Calculated properties

[optB88-vdW//rev-vdW-DF2] the reaction AlH(CH3)2* + TaBr5* → AlH(CH3)2Br* + TaBr4* on Al-terminated Al3Ta(110) (remark: the same calculation in rev-vdW-DF2 missed its lab check; further bonds break past the saddle): activation energy relative to the separately adsorbed reactants = 0.20 eV
[LAK with a full core hole on r2SCAN geometries] amorphous indium-gallium oxide (3:1 In:Ga), O atom (neighbours In at 2.05 Å (which has 5 O), In at 2.11 Å (6 O), In at 2.15 Å (6 O)), quenched structure 1, no defects, broadening of 1 eV, energy axis shifted so the ZnO peak matches experiment (remark: such values missed their lab check; a learned potential made the glass): oxygen K-edge XAS onset (0.25 Mb cross-section threshold) = 531.55 eV, center of mass of the O K-edge XAS spectrum between 528 and 548 eV = 538.26 eV, X-ray absorption peak energy Ep (O K edge, 1st of 4 peaks) = 533.3 eV, position of the 2nd of 4 oxygen K-edge absorption peaks = 536.6 eV, energy of the 3rd of 4 absorption maxima at the oxygen K edge = 539.6 eV, E_peak (O K-edge XAS, peak 4 of 4) = 543.6 eV
[r2SCAN+rVV10] 2×1 reconstruction of the clean Si(001) surface, reaction SiH4(g) → SiH3* + H* (dissociative adsorption; SiH3 goes to the C atom and H to the Si atom) at the two atoms of one dimer (bare Si and bare C), 2.36 nm² slab cell: Si–C distance for the bond formed in the reaction, in the product = 1.90 Å, H–Si distance for the bond formed in the reaction, in the product = 1.49 Å
[ωB97M(2)//PBE0-D3(BJ)] gas-phase reaction Ti(MeCp)(OtBu)3 → Ti(MeCp)(OtBu)2 + OtBu (remark: not checked against measurements): BDE_298 = 372.6 kJ/mol
[RPBE//rev-vdW-DF2] HiPr-amd adsorbed on Si-terminated CoSi2(111), HiPr-amd: N,N'-diisopropylacetamidine (remark: the same calculation in rev-vdW-DF2 missed its lab check): adsorption energy ΔE_ads (exothermic negative) = -0.07 eV, E_form (ref. CH4(g), NH3(g), H2(g)) = 8.18 eV
[transition-state theory on rev-vdW-DF2//r2SCAN+rVV10] α-cristobalite SiO2(101) with 4.9 single Si-OH groups per nm², reaction O-H* + SiPh(OMe)3 → O-Si(OMe)3* + C6H6 (first ligand exchange), 1.63 nm² slab cell (remark: r2SCAN+rVV10 missed its lab check on barriers): log10 of the rate coefficient in s⁻¹ for crossing the barrier out of the adsorbed state at 100 °C = -7.2, log10 of the rate coefficient in s⁻¹ for crossing the barrier out of the adsorbed state at 200 °C = -3.0, log10 of the rate coefficient in s⁻¹ for crossing the barrier out of the adsorbed state at 300 °C = -0.3, log10 of the rate coefficient in s⁻¹ for crossing the barrier out of the adsorbed state at 400 °C = 1.7
[transition-state theory on r2SCAN+rVV10] a single Mo adatom at a close-packed step, with Sb in every second site of its edge, of Mo(110) (remark: this method missed its lab check on barriers; the adatom is metastable, as it's lower once it enters or rearranges the surface; the slab's magnetism may be an artefact; the added element's arrangement is assumed): step-edge diffusion hop rate per path along the lower side of the step at 25 °C = 0.59 s⁻¹, step-edge diffusion hop rate per path along the lower side of the step at 100 °C = 190 s⁻¹, step-edge diffusion hop rate per path along the lower side of the step at 250 °C = 140000 s⁻¹, step-edge diffusion hop rate per path along the lower side of the step at 400 °C = 5.4e+06 s⁻¹
[PBE0-D3(BJ)] gas-phase reaction [CuCl]2 → 2 CuCl (remark: not checked against measurements): reaction enthalpy for dissociation at 298 K = 208.7 kJ/mol, reaction entropy at 298 K and 1 bar = 139 J/(mol K)
[transition-state theory on CCSD(T)//PBE0-D3(BJ)] gas-phase reaction InH2(iPr) → InH3 + propene (remark: not checked against measurements): base-10 logarithm of the high-pressure limiting rate constant (in s⁻¹) at 200 °C = -3.6, base-10 logarithm of the high-pressure limiting rate constant (in s⁻¹) at 300 °C = -0.7, base-10 logarithm of the high-pressure limiting rate constant (in s⁻¹) at 400 °C = 1.4
[r2SCAN] dysprosium-doped tetragonal Hf0.5Zr0.5O2 (space group P42/nmc) with Dy on 18.8% of its cation sites and compensating vacancies on 4.69% of its O sites, fully relaxed, single Hf13Zr13Dy6O61 SQS (remark: not checked against measurements; the tetragonal cell is distorted, and is tetragonal only on average; nearer to cubic than to tetragonal): shortest pseudocubic lattice parameter = 5.144 Å, bpc (apc ≤ bpc ≤ cpc) = 5.154 Å, largest pseudocubic lattice parameter = 5.156 Å
[rev-vdW-DF2] Ta(HBr)(NH)Br4 adsorbed on N-terminated ε-TaN(10-11) (remark: this method missed its lab check; some starts fell apart, so it may be short-lived): formation energy relative to Ta(s), HBr(g), NH3(g) and H2(g) = -6.52 eV
[RPBE//rev-vdW-DF2] (110) NiSi surface (Pnma), outer planes as cut: Ni2/Si/Si/Ni at depths of 0.0/0.5/0.9/1.4 Å, axes: 5.2 × 3.4 × 5.6 Å (remark: not checked against measurements): E_vac − EF = 4.3 eV; vs experiment: NiSi (Pnma): work function = 4.82 eV
[ωB97X-D3(BJ)] gaseous IrO4, name: iridium tetroxide: Ir–O distance (center to ligand) = 1.704 Å, smallest O–Ir–O valence angle = 107 deg, widest angle at iridium between two Ir–O bonds = 115 deg
[r2SCAN] Nb (Im-3m), freestanding [100]-oriented nanowire, 0.65 nm in diameter,, 6 atoms/cell (remark: not checked against measurements; magnetic here, unlike the bulk, perhaps spuriously): per-atom excess energy E_exc vs. bulk (0 K) = 1.615 eV per atom, energy relative to bulk, normalised to the nominal surface area (T = 0 K) = 2.29 J/m^2
[HSE06] vacant O site in amorphous In–Ga oxide (In:Ga = 1:2), structure 1, 180 atoms per cell, EF = EC, μ = ½E(O2) (remark: a learned potential made the glass; not checked against measurements): formation energy E^f[X^q] of the lowest-energy site, q = 0 = 2.55 eV
[RPBE at r2SCAN's lattice] monoclinic HfO2 (P21/c), (H_i–Zr_Hf) defect complex, charge -1, C1 symmetry, local vibrational mode: the highest of 3: vibrational frequency in the harmonic approximation = 1512 1/cm
[transition-state theory on rev-vdW-DF2//r2SCAN+rVV10] pristine TiN(100), RuO4 adsorbed on a full inhibitor layer of thiophene (bound by thiophene → C4H3S* + ½ H2; 3.9 per nm²), less one molecule per cell,, 1.78 nm² supercell, gas pressure 10 Pa (remark: not checked against measurements; its electronic state is in doubt; with estimated vibrations): log10 θ_mol,eq (fractional, non-reactive) at 250 °C = 0.0
[r2SCAN] SiGe:P (F-43m, N_P = 2.2×10²⁰ cm⁻³, 0.926% of Si sites), ordered alloy, neutral dopants in a periodic supercell, undoped r2SCAN lattice parameters, -43m site symmetry (remark: not checked against measurements): average P nearest-neighbor distance = 2.415 Å, deviation of the phosphorus position from the ideal site = 0.00 Å, mean bond distance between the atom to be replaced and its first neighbours in the perfect host crystal = 2.402 Å
[r2SCAN on r2SCAN+rVV10 geometries] free-standing β-Ga2O3 (-201) slab (C2/m phase) with 6 cation layers, bare slab, Miller indices for a 12.2 × 3.0 × 5.8 Å cell (remark: not checked against measurements): specific surface energy (mean of both faces) = 1.1 J/m^2, energy relative to the bulk β (C2/m) phase = 251.9 meV per cation, vacuum-level difference ΔE_vac between the two sides (absolute value) = 0.00 eV
[PBE0-D3(BJ) on r2SCAN+rVV10 geometries] glassy phosphosilicate network of composition Si32P4O74 with 0.125 P atoms per Si, reaction P-O + NH3 → P-NH2 + H-O of one molecule with one P-O bond, single reaction site picked for a low TS: breaking bond 1.58 Å, first shell of attacked P 4 O, first shell of leaving O 2 P, angle at leaving atom 132° (remark: the same calculation in r2SCAN+rVV10 missed its lab check on reaction energies; the glass is a bond-switching model): net reaction energy E_rxn (reference: molecule in vacuum and empty glass matrix, negative values favorable) = -0.14 eV
[r2SCAN] wurtzite AlN containing 16.7 at.% lutetium relative to total cations, (0001) film, -3% biaxial strain, one Al40Lu8N48 SQS, lowest-barrier unconstrained switching path found, 48 f.u. (remark: not checked against measurements): transition-state energy for polarization switching, relative to the initial polar state = 78.8 meV per formula unit
[r2SCAN+rVV10] a free-standing (110) film of 8 cation layers cut from polar orthorhombic (Pca21) ZrO2, polar axis c, with 3 × (O replaced by NH) on each face per 37 Å² cell (remark: not checked against measurements; sensitive to the arrangement of H): average cation–NH bond length for NH coordinated to 3 cations on the higher-vacuum-level face = 2.21 Å, mean Bader charge on NH coordinated to 3 cations on the higher-vacuum-level side = -1.20 e, average cation–NH2 bond length for NH2 coordinated to 1 cation on the higher-vacuum-level face = 2.09 Å, mean Bader charge on NH2 coordinated to 1 cation on the higher-vacuum-level side = -0.64 e, average bond length of 3-fold coordinated O at the surface with the higher vacuum level = 2.12 Å, average Bader charge of O bonded to 3 cations at the surface with the higher vacuum level = -1.34 e
[HSE06 (partly with r2SCAN force constants) + T-matrix and Boltzmann transport] cubic GaAs, point defect Er_Ga, neutral, defect concentration 1 × 10²⁰ cm⁻³ (remark: the same calculation in r2SCAN missed its lab check; from a small supercell, whose images affect the defect strongly): average inverse relaxation time for phonon-defect scattering at 0.5 THz (mass term only) = 0.022 ns⁻¹, average inverse relaxation time for phonon-defect scattering at 1 THz (mass term only) = 0.54 ns⁻¹, average inverse relaxation time for phonon-defect scattering at 1.5 THz (mass term only) = 8.1 ns⁻¹, average inverse relaxation time for phonon-defect scattering at 2 THz (mass term only) = 56 ns⁻¹, average inverse relaxation time for phonon-defect scattering at 3 THz (mass term only) = 21 ns⁻¹, average inverse relaxation time for phonon-defect scattering at 4 THz (mass term only) = 5.7 ns⁻¹
[ωB97M-V/SMD//B3LYP-D4 with no outer waters] aqueous species SbF(OH)5⁻, singlet state, octahedral geometry: energy of the highest occupied molecular orbital = -10.879 eV, lowest unoccupied molecular orbital (LUMO) energy (state may be diffuse) = 0.353 eV, ΔG_solv (implicit solvent) = -305.0 kJ/mol, electric dipole moment with respect to the center of mass = 6.11 D
[HSE06 on r2SCAN+rVV10 geometries] B1-phase Al0.75Sc0.25N with La occupying 8.33% of cation sites, fully relaxed, single Al32Sc12La4N48 SQS (remark: the same calculation in r2SCAN+rVV10 missed its lab check): energy relative to the wurtzite-type (B4) structure = 290.3 meV per formula unit
[HSE06 on r2SCAN+rVV10 geometries] α-PbO2-type TiO2 with 1 Al for Ti and 1 Sb for Ti in 16 formula units, lowest arrangement found, stress-free (remark: the same calculation in r2SCAN+rVV10 missed its lab check; these methods wrongly put other TiO2 phases below rutile; the α-PbO2-type cell's phonons weren't tested): relative phase energy E − E(rutile) = 11.3 meV per formula unit
[PBE0-D3(BJ)//ωB97X-D3(BJ)] gas-phase dissociative electron attachment e⁻ + PhCOOH → C7H5O2 (SMILES [O]C(=O)c1ccccc1) + H⁻, parent molecule: benzoic acid (remark: not checked against measurements): thermodynamic threshold (T = 0 K) = 3.85 eV
[rev-vdW-DF2//r2SCAN+rVV10] Ru (0001) surface, no adsorbates, etch step SF6(g) → 3 F (each on 1 Ru) + SF3 (near the surface, with no covalent bond to it), where the SF3 is held as a cation (SF6 breaking its S-F bond), lateral cell area of 1.01 nm² (remark: not checked against measurements): energy barrier from the adsorbed state = 0.08 eV, transition-state energy relative to the separated reactants = -0.10 eV, Ea,rev = 2.70 eV, effective activation energy Ea,eff (largest uphill climb from any state to a later one) = 0.08 eV
[ωB97M-V//r2SCAN+rVV10] non-crystalline Si3N4 with 4.3 surface NH2 and 4.3 surface NH per square nanometer, reaction N-H* + SiHCl3 → N-SiCl3* + H2, lateral cell area: 1.16 nm² (remark: r2SCAN+rVV10 missed its lab check on barriers; includes a surface proton's move; its edge-sharing tetrahedra may be unusually reactive; one patch of a glass that a learned potential made; other bonds change too; the slab has a lower form): reaction barrier from the adsorbed state = 1.09 eV
[r2SCAN ΔSCF] amorphous InGaZnO4 with a low mass density of 5.53 g cm⁻³, Zn atom (with a share of the trapped electrons; neighbours O at 2.03, 2.05 and 2.09 Å; nearest metal In at 2.57 Å; 2.01 Å from the defect) at an O vacancy holding one H (charge -1; as H on metal; the missing O was bonded to 3 In and 1 Zn; nearest metals In at 1.7 Å, Zn at 2.0 Å, In at 2.5 Å, In at 2.7 Å and In at 2.8 Å) (remark: not checked against measurements; a learned potential made the glass; it may ionize in a larger cell; metals trap two of the electrons, and in HSE06 such forms are almost never as stable as charge +1; without the cell's charged background, about 0.2 eV higher per unit of positive charge): Zn 2p XPS binding energy shift vs. the mean over Zn atoms in the defect-free film = 0.09 eV
[RPBE ΔSCF on r2SCAN+rVV10 geometries] p(2×2)-O/Ir(111) (0.25 ML, fcc hollow), O atom (in C10H10Co2O4; bonded to C; O-C 1.18 Å; one of 2 alike) of reacted dicobalt hexacarbonyl tert-butylacetylene (split into C10H10Co2O4 (on Ir), CO (on Ir and O) and CO2 (with O from the slab, with no bond to the surface)), areal coverage of 0.98 per square nanometer (remark: its lab check passed, but had no case like this; other products may be lower): O 1s XPS peak position on a Fermi-referenced binding-energy scale calibrated with one measured line = 530.49 eV
[r2SCAN+rVV10] polar orthorhombic Hf0.5Zr0.5O2 (space group 29) with cation-site Sc at 6.25% and compensating O vacancies on 1.56% of the O sublattice, biaxially strained (0%) (001) film, single Hf15Zr15Sc2O63 SQS, coherent polarization reversal, O-crossing path through Pbcm (cation planes traversed) (remark: not checked against measurements): transition-state energy for polarization switching, relative to the initial polar state = 151.7 meV per formula unit, relative energy of the reversed state (initial state = 0, dopants not redistributed) = 2.5 meV per formula unit, switched charge density along c divided by two (Ps) = 66.9 μC/cm2